DFT results

AlScYN<sub>3</sub> [Imm2], 8 GPa by DFT (PBE) → hole mass (harmonic mean over directions) 0.387 m_e
SnGeSSe, sheet, +2% uniaxial strain along a shortest lattice vector, other dimensions held by GLLB-SC → hole mass (harmonic mean over directions) 0.224 m_e
MgFBr [P63/mmc], +2.4% uniaxial strain along [1-100] by optB88-vdW → hole mass (harmonic mean over directions) 1.706 m_e, energy relative to the unstrained cell -2.147 meV/atom, uniaxial stress, positive in tension -0.011 GPa
Al<sub>3</sub>GaIn<sub>2</sub>N<sub>6</sub> [Cm], -0.75% (001) biaxial strain by DFT (PBEsol) → hole mass (harmonic mean over directions) 1.281 m_e, energy relative to the unstrained cell 1.396 meV/atom, mean in-plane stress, positive in tension -2.354 GPa
RbLaS2 [R-3m], +1.6% uniaxial strain along [0001] by DFT (PBEsol) → hole mass (harmonic mean over directions) 0.758 m_e, energy relative to the unstrained cell 1.129 meV/atom, uniaxial stress, positive in tension 0.806 GPa
ScLiAg<sub>2</sub>Cl<sub>6</sub> [Fm-3m] by DFT (PBE) (remark: doubtful) → hole mass (harmonic mean over directions) 1.470 m_e
ordered PbZr<sub>0.5</sub>Ti<sub>0.5</sub>O<sub>3</sub> [I4mm] by DFT (PBEsol) → hole mass (harmonic mean over directions) 0.500 m_e
Ca<sub>3</sub>AsSb [Pmm2], +1% (001) biaxial strain by vdW-DF-cx (remark: doubtful) → hole mass (harmonic mean over directions) 0.673 m_e
CdBe<sub>3</sub>O<sub>4</sub> [I-42m] by DFT (PBE) (remark: doubtful) → hole mass (harmonic mean over directions) 2.578 m_e
AlGa<sub>2</sub>P<sub>2</sub>As [P3m1] by DFT (PBE) → hole mass (harmonic mean over directions) 0.215 m_e, shear modulus (Hill average) 46.39 GPa, Young's modulus (Hill average) 114.7 GPa, elastic constant C11 141.7 GPa, elastic constant C12 41.35 GPa
PbSi5N8 [R-3m] by WC (remark: doubtful) → hole mass (harmonic mean over directions) 0.984 m_e
rhombohedral In<sub>2</sub>O<sub>3</sub> by DFT (PBE) (remark: doubtful) → hole mass (harmonic mean over directions) 1.626 m_e
Hf<sub>2</sub>MgO<sub>5</sub> [Cmcm] by DFT (PBEsol) (remark: doubtful) → hole mass (harmonic mean over directions) 1.032 m_e
ordered Ga<sub>1.5</sub>Al<sub>0.5</sub>Se<sub>3</sub> [Cm] by RPBE+D3 (remark: doubtful) → hole mass (harmonic mean over directions) 0.815 m_e
ordered Ba<sub>0.5</sub>Ca<sub>0.5</sub>TiO<sub>3</sub> [P4/mmm], +1.5% (110) biaxial strain by DFT (PBE) (remark: doubtful) → hole mass (harmonic mean over directions) 1.263 m_e
MoPb<sub>2</sub>O<sub>5</sub> [C2/m], under uniaxial strain of -2% in the [010] direction by DFT-LDA → hole mass (harmonic mean over directions) 1.668 m_e, energy relative to the unstrained cell 1.151 meV/atom, uniaxial stress, positive in tension -1.203 GPa
cubic perovskite TiBaO<sub>3</sub>, under uniaxial strain of +1.5% in the [001] direction by WC (remark: doubtful) → hole mass (harmonic mean over directions) 1.171 m_e
WMoS3Se [Cm] by PBE+D3(BJ) → hole mass (harmonic mean over directions) 0.752 m_e
Ba2AlTaO6 [P4/mmm] by LAK → hole mass (harmonic mean over directions) 1.490 m_e
AsNbO<sub>4</sub> [Pmn2<sub>1</sub>] by DFT (PBE) (remark: doubtful) → hole mass (harmonic mean over directions) 1.553 m_e
SnPbBr4 [P2/m] by DFT-LDA → hole mass (harmonic mean over directions) 0.876 m_e
W3MoS8 [Imm2], -3% uniaxial strain along [100] by PBE+D3(BJ) → hole mass (harmonic mean over directions) 0.703 m_e, energy relative to the unstrained cell 12.79 meV/atom, uniaxial stress, positive in tension -8.004 GPa
Li4AlTaO6 [Amm2], -1.5% biaxial strain in the (100) plane by DFT (PBEsol) → hole mass (harmonic mean over directions) 1.892 m_e, energy relative to the unstrained cell 2.399 meV/atom, mean in-plane stress, positive in tension -2.103 GPa
ordered ZnTe<sub>0.25</sub>S<sub>0.25</sub>Se<sub>0.5</sub> [P3m1], +1% (0001) biaxial strain by DFT (r2SCAN) → hole mass (harmonic mean over directions) 0.325 m_e, energy relative to the unstrained cell 1.798 meV/atom, mean in-plane stress, positive in tension 1.262 GPa